Computed values

compound; symmetry; method; result
SnNiSrN; P4/nmm, no. 129; SevenNet-0 (machine-learned potential); "shear modulus (Hill average) 26.12 GPa; Young's modulus (Hill average) 70.77 GPa; elastic constant C11 99.39 GPa; elastic constant C12 51.22 GPa; elastic constant C13 82.55 GPa; elastic constant C33 157.8 GPa"
InScSb2Se6; Pm, no. 6; LDA; "shear modulus (Hill average) 17.50 GPa; Young's modulus (Hill average) 45.55 GPa; highest zone-centre vibration of the computed cell 255.9 cm⁻¹; Poisson's ratio (Hill average) 0.301"
Pb2SnCa3Se6; C2/m, no. 12; PET-MAD-S 1.6 (machine-learned potential); "shear modulus (Hill average) 29.61 GPa; Young's modulus (Hill average) 74.43 GPa; highest zone-centre vibration of the computed cell 176.2 cm⁻¹; energy of mixing from CaPbSe2 and CaSnSe2 in the P4/mmm structure 1.400 meV/atom; Poisson's ratio (Hill average) 0.257; longitudinal speed of sound in a polycrystal 4.005 km/s"
Zn3ScAlS6; R3m; PET-OMAD-S+D3(BJ) (machine-learned potential); "shear modulus (Hill average) 24.57 GPa; Young's modulus (Hill average) 66.55 GPa; elastic constant C11 106.5 GPa; elastic constant C12 53.69 GPa; elastic constant C13 62.04 GPa; elastic constant C33 119.2 GPa"
MgBa2B2S6; C2/m, no. 12; PET-MAD-S 1.6 (machine-learned potential); "shear modulus (Hill average) 19.69 GPa; Young's modulus (Hill average) 51.34 GPa; Poisson's ratio (Hill average) 0.303; longitudinal speed of sound in a polycrystal 4.514 km/s; transverse speed of sound in a polycrystal 2.397 km/s; elastic Debye temperature 282.1 K"
Cd5Ag; P-6m2; PET-OMAD-S (machine-learned potential); "shear modulus (Hill average) 12.83 GPa; Young's modulus (Hill average) 36.12 GPa; elastic constant C11 78.63 GPa; elastic constant C12 55.51 GPa; elastic constant C13 58.24 GPa; elastic constant C33 88.09 GPa"
AlRh3Y2; R-3m, no. 166; PET-OMat-S (machine-learned potential); "shear modulus (Hill average) 49.98 GPa; Young's modulus (Hill average) 132.0 GPa; elastic constant C11 210.6 GPa; elastic constant C12 58.35 GPa; elastic constant C13 83.16 GPa; elastic constant C33 239.0 GPa"
ScIn3O6; R-3, no. 148; MACE-MPA-0 (machine-learned potential); "shear modulus (Hill average) 58.75 GPa; Young's modulus (Hill average) 155.8 GPa; elastic constant C11 240.4 GPa; elastic constant C12 109.7 GPa; elastic constant C13 114.6 GPa; elastic constant C33 191.4 GPa"